Computed values

Task: estimate the rev-vdW-DF2//r2SCAN+rVV10 result for the reaction [C5H13O2Si]* + Mo(cht)(CO)3 → [C5H13O2Si]Mo(cht)(CO)2* + CO (Mo(cht)(CO)3 = tricarbonyl(cycloheptatriene)molybdenum) at a full inhibitor layer of trimethoxy(propyl)silane (bound by Si(nPr)(OMe)3 + H* → SiC5H13O2* + CH4O; 2.8 per nm²) on a-SiO2 slab with 4.1 surface OH per nm² (1.45 nm² cell) (remark: not checked against measurements; an unconfirmed saddle; one patch of a glass that a learned potential made; the slab has a lower form).
Answer: ΔE‡ relative to the separated reactants 1.42 eV and activation energy from the adsorbed state 1.97 eV